First-principles data

According to r²SCAN, the (100) surface of KScRu2O6 in Imm2 (8.4 Å film) has a mean nearest-neighbor separation of 2.016 Å, a film thickness (nucleus to nucleus) of 7.859 Å and a closest atom–atom distance of 1.882 Å.
At the r²SCAN level, a NbW₈(100) slab in I4/mmm, no. 139 (9.5 Å film) shows a mean nearest-neighbor separation of 2.651 Å, a film thickness (nucleus to nucleus) of 7.862 Å and a closest atom–atom distance of 2.537 Å.
According to r²SCAN, an orthorhombic perovskite CaVO₃(100) slab (5.3 Å film) has a mean nearest-neighbor separation of 1.908 Å, a film thickness (nucleus to nucleus) of 4.495 Å and a closest atom–atom distance of 1.740 Å.
At the r²SCAN level, a Hf₄RuZn₃(110) slab in P4/mmm, no. 123 (6.9 Å film) shows a mean nearest-neighbor separation of 2.773 Å, a film thickness (nucleus to nucleus) of 4.810 Å and a closest atom–atom distance of 2.651 Å.
According to r²SCAN, an Ag₃AsSe₄(100) slab in Pmn2₁, no. 31 (15.9 Å film) has a mean nearest-neighbor separation of 2.462 Å, a film thickness (nucleus to nucleus) of 15.42 Å and a closest atom–atom distance of 2.358 Å.
At the r²SCAN level, a LaIrSbO(100) slab in P4/nmm, no. 129 (8.4 Å film) shows a mean nearest-neighbor separation of 2.434 Å, a film thickness (nucleus to nucleus) of 7.170 Å and a closest atom–atom distance of 2.291 Å.
According to GGA-PBEsol, a Co₃Zn(10-10) slab in R-3m, no. 166 (5.1 Å film) has a mean nearest-neighbor separation of 2.388 Å, a film thickness (nucleus to nucleus) of 4.577 Å and a closest atom–atom distance of 2.313 Å.
According to HSE, a Cs₂AgNbS₄(010) slab in Fddd, no. 70 (14.1 Å film) has a mean nearest-neighbor separation of 2.615 Å, a film thickness (nucleus to nucleus) of 12.89 Å and a closest atom–atom distance of 2.264 Å.
According to r²SCAN, the (0001) surface of D019 Ti3Sn in P63/mmc (7.0 Å film) has a mean nearest-neighbor separation of 2.869 Å, a film thickness (nucleus to nucleus) of 5.277 Å and a closest atom–atom distance of 2.847 Å.
According to HSE, a Mg₂Cd₃STe₄(010) slab in Cm, no. 8 (9.0 Å film) has a mean nearest-neighbor separation of 2.647 Å, a film thickness (nucleus to nucleus) of 7.417 Å and a closest atom–atom distance of 2.398 Å.
According to HSE, a NaHgF₃(11-20) slab in R3c, no. 161 (8.8 Å film) has a mean nearest-neighbor separation of 2.176 Å, a film thickness (nucleus to nucleus) of 7.670 Å and a closest atom–atom distance of 2.048 Å.
At the HSE level, the (100) surface of Cd4SSe2Te in I-42m (12.2 Å film) shows a mean nearest-neighbor separation of 2.550 Å, a film thickness (nucleus to nucleus) of 10.08 Å and a closest atom–atom distance of 2.394 Å.